[MS2] GaAs, (110) surface plane, thickness t = 22.0 Å: electron affinity = 4.10 eV; vs observed: electron affinity 4.07 eV (single crystal, (110) face, photoelectric threshold minus gap)
[DFT (PBE)] Ti3CoPd2Ge3 [Amm2], (010) surface, 22.9 Å film: density of states within about 0.2 eV of the Fermi level = 0.774 states/eV per atom
[r²SCAN+D4] coccinite (HgI2), nanosheet, 1L: electron affinity = 4.19 eV
[PBE+D3(BJ)] ordered In0.2Al0.8Sb [P1, no. 1], neutral Sb vacancy (site 3 of 5), 30-atom supercell, referenced to the pure elements (remark: doubtful: it includes the strain energy of another functional's geometry): formation energy = 2.79 eV